Simulation summary

| formula | space group | system | method | result |
|---|---|---|---|---|
| CdTe | - | (10-10) film, thickness of about 12 Å, with substitution of the outermost Te by S | HSE06@PBE | calculated band gap 1.78 eV |
| Cd2SbAuTe5 | P3m1, trigonal | - | PBE+D3(BJ) | DOS within ~0.4 eV of EF 0.436 states/eV per atom |
| BaFe2PAs | I4mm | - | DFT (PBEsol) | DOS within ~0.2 eV of EF 0.578 states/eV per atom |
| Ti2CN(010) slab | Cmmm, orthorhombic | slab thickness = 17.0 Å | DFT-LDA | DOS within ~0.2 eV of EF 0.291 states/eV per atom |